Computed values

Task: estimate the DFT-LDA result for the (10-10) surface of Mn2Fe3Al4 (P-3m1) (14.1 Å film).
Answer: work function 4.45 eV

Q: What does HSE12 give for the (10-10) surface plane of YAuSi (P-62m, #189) (12.0 Å thick film)?
A: The work function is 2.80 eV.

Q: What does DFT (r2SCAN) give for the (10-10) surface of Ni3Ga2Al (P-3m1) (10.5 Å film)?
A: The work function is 4.77 eV.

Task: estimate the DFT (PBEsol) result for the (001) surface plane of PdNiSn (P2₁/m, #11) (12.4 Å thick film).
Answer: work function 4.47 eV

Q: What does DFT (r2SCAN) give for the (100) surface of U2Ni2Sn (P4/mbm) (10.0 Å film) (remark: doubtful: the cell isn't fully relaxed)?
A: The work function is 2.99 eV.

Task: estimate the DFT (r2SCAN) result for the neutral Se vacancy (V_Se) (site 6 of 6) in a sheet of ordered Hf₀.₇₅Zr₀.₂₅S₀.₅Se₁.₅ (supercell size: 36 atoms).
Answer: work function 4.80 eV

Q: What does HISS give for the (10-10) surface of Cu2Si (P-62m) (21.9 Å film)?
A: The work function is 4.76 eV.

Task: estimate the DFT-LDA result for the (11-20) surface plane of ZnSn₂Bi (R3m, #160) (6.5 Å thick film).
Answer: work function 4.36 eV

Task: estimate the DFT (PBEsol) result for the (100) surface of SrCa2Cu9 (C2/m) (4.2 Å film).
Answer: work function 3.31 eV

Task: estimate the hybrid DFT (HSE06) result for the (100) surface of LaIrAl3 (I4mm) (10.7 Å film).
Answer: work function 3.82 eV

Task: estimate the DFT (r2SCAN) result for the (11-20) surface plane of TiVMo₂N₄ (P3m1, #156) (4.2 Å thick film).
Answer: work function 3.77 eV

Q: What does vdW-DF3-opt2 give for the (110) surface plane of ScHfGe₄ (Amm2, #38) (8.0 Å thick film)?
A: The work function is 4.42 eV.

Task: estimate the hybrid DFT (HSE06) result for a (100) film of TiAu (about 14 Å thick) (remark: doubtful).
Answer: work function 4.28 eV

Task: estimate the DFT (r2SCAN) result for the (111) surface plane of IrRh₃ (Pm-3m, #221) (4.4 Å thick film).
Answer: work function 5.31 eV

Task: estimate the DFT (PBEsol) result for the (001) surface plane of TiVSn (I4/mmm, #139) (14.3 Å thick film).
Answer: work function 4.11 eV

Q: What does DFT (PBEsol) give for a thin film exposing the (110) face of Ru₂Co₂NiSi₁₀ (~9 Å thick, indexed on the ordered crystal's axes)?
A: The work function is 4.91 eV.

Task: estimate the BEEF-vdW result for the (110) surface plane of PdAuIn₂ (P4/mmm, #123) (7.0 Å thick film).
Answer: work function 4.62 eV

Q: What does DFT (PBEsol) give for the (001) surface plane of Mn₃P (Cmcm, #63) (3.4 Å thick film) (remark: not the ground state)?
A: The work function is 4.41 eV.

Task: estimate the DFT (r2SCAN) result for a thin film exposing the (0001) face of Au₃Sb₂ (approximately 8 Å thick, with Ni on the outermost Au sites).
Answer: work function 4.28 eV

Task: estimate the BEEF-vdW result for the (110) surface plane of Y₂IrIn (P4/mmm, #123) (12.1 Å thick film).
Answer: work function 3.64 eV

Task: estimate the DFT-LDA result for the (100) surface plane of TiCoNi₂Si₂ (P2₁/m, #11) (11.4 Å thick film).
Answer: work function 4.83 eV

Task: estimate the DFT (PBEsol) result for the (10-10) surface plane of YRuCo₂Ga₄ (R-3m, #166) (3.5 Å thick film).
Answer: work function 4.09 eV

Q: What does hybrid DFT (HSE06) give for a thin film exposing the (001) face of strontium monogermanide (approximately 10 Å thick, with Ba on the outermost Sr sites) (remark: doubtful: this k-mesh is coarse for a metal)?
A: The work function is 2.54 eV.

Q: What does r2SCAN+rVV10 give for the (11-20) surface plane of CoAu₂CuSn₄ (P3m1, #156) (8.2 Å thick film)?
A: The work function is 4.59 eV.

Task: estimate the WC result for the (001) surface plane of Cu₂Al (Cmcm, #63) (8.5 Å thick film).
Answer: work function 4.68 eV

Task: estimate the hybrid DFT (HSE06) result for the neutral Sn vacancy (V_Sn) (next to 6 S) in a sheet of TaSn₃S₆Se₂ (supercell size: 36 atoms) (remark: doubtful).
Answer: work function 6.61 eV

Q: What does hybrid DFT (HSE06) give for the (110) surface of LuZn2 (Imma) (7.3 Å film)?
A: The work function is 3.40 eV.

Task: estimate the hybrid DFT (HSE06) result for the (110) surface of Y4PtIn3 (P4/mmm) (10.0 Å film).
Answer: work function 3.42 eV

Task: estimate the optB86b-vdW result for the (110) surface of LaSb (P4/mmm) (11.7 Å film) (remark: doubtful).
Answer: work function 3.67 eV

Q: What does hybrid DFT (HSE06) give for the (10-11) surface of Sn2Se3 (R-3c) (8.7 Å film)?
A: The work function is 5.18 eV.

Task: estimate the r2SCAN+rVV10 result for the (100) surface of HfCoSi2 (Cmcm) (9.3 Å film).
Answer: work function 4.64 eV

Task: estimate the DFT (r2SCAN) result for the (11-20) surface plane of RuCo₂Ni (R3m, #160) (3.8 Å thick film) (remark: doubtful).
Answer: work function 4.15 eV